Computed values

According to N12-SX, a (11-20) film of KZnP (about 8 Å thick, with Na for the outermost K) has a VBM depth below vacuum of 4.9 eV.

According to revTPSS, the (11-20) surface of Pb2SnSTe2 (P-3m1) (8.8 Å film) has a VBM depth below vacuum of 4.4 eV.

At the r²SCAN level, a (001) film of indium iodide InI2 (about 11 Å thick, with Cl for the outermost I) shows a VBM depth below vacuum of 6.5 eV.

At the HSE06 level, the (110) facet of xenotime HoPO4 (9.8 Å film) shows a VBM depth below vacuum of 8.6 eV.

At the BEEF-vdW level, the (110) facet of CdCu2SiS2Se2 (Fmm2) (5.5 Å film) shows a VBM depth below vacuum of 6.0 eV.

At the PBEsol level, the (100) surface of In3Ga2As2Sb3 (I-4m2) (4.4 Å film) shows a VBM depth below vacuum of 4.6 eV.

According to PBEsol, the (010) facet of TlCNS (Pbcm) (16.7 Å film) has a VBM depth below vacuum of 5.6 eV.

At the HSE06 level, the (001) surface of ZnVO3 (P-1) (5.0 Å film) shows a VBM depth below vacuum of 6.8 eV.

According to HISS, the (010) facet of GaIn3P3Sb (Amm2) (20.9 Å film) has a VBM depth below vacuum of 5.1 eV.

According to PBEsol, a (110) film of B4CO4 (about 12 Å thick (on the ordered crystal's own axes)) has a VBM depth below vacuum of 6.9 eV.

According to PBEsol, the (100) facet of cesium calcium bromide CsCaBr3 (Cmcm) (4.3 Å film) has a VBM depth below vacuum of 6.9 eV.

According to r2SCAN+D3(BJ)-ATM, the (100) facet of copper hafnium sulfide Cu2HfS3 (P21/m) (18.1 Å film) has a VBM depth below vacuum of 5.0 eV.

At the r²SCAN level, the (11-20) facet of Ga4CdSb4S (R3m) (8.6 Å film) shows a VBM depth below vacuum of 5.0 eV.

At the r2SCAN+D3(BJ) level, a sheet of cadmium chloride CdCl2 (R-3m) (5 layers) shows a VBM depth below vacuum of 8.3 eV.

At the LDA level, the (0001) facet of bismuth sulfide Bi2S3 (R-3c) (9.3 Å film) shows a VBM depth below vacuum of 4.9 eV.

According to r²SCAN, the (100) surface of SrCuSF (P4/nmm) (17.5 Å film) has a VBM depth below vacuum of 3.6 eV.

At the HSE06+D3 level, a sheet of hafnium zirconium titanium sulfide HfZr2TiS8 (P2) (2 layers) shows a VBM depth below vacuum of 6.9 eV.

According to HSE06, the (11-20) facet of Zn2HgSe2Te (P3m1) (4.2 Å film) has a VBM depth below vacuum of 6.1 eV.

At the HISS level, the (010) facet of copper zinc gallium selenide CuZnGaSe3 (Cm) (4.0 Å film) shows a VBM depth below vacuum of 6.2 eV.

At the r2SCAN+D3(BJ) level, the (100) facet of Cu2Ge3O8 (C2/m) (4.8 Å film) (remark: not the ground state) shows a VBM depth below vacuum of 6.3 eV.

According to PBEsol, the (110) facet of rubidium potassium chloride RbKCl2 (Fm-3m) (8.1 Å film) has a VBM depth below vacuum of 5.5 eV.

According to HSEsol, the (001) facet of KHSe3 (P-1) (12.6 Å film) has a VBM depth below vacuum of 5.4 eV.

At the N12 level, the (010) facet of magnesium cadmium selenide MgCd2Se3 (Imm2) (19.2 Å film) shows a VBM depth below vacuum of 5.7 eV.

According to PBEsol, the (100) facet of ytterbium cerium selenide YbCeSe3 (Cmcm) (8.0 Å film) has a VBM depth below vacuum of 4.8 eV.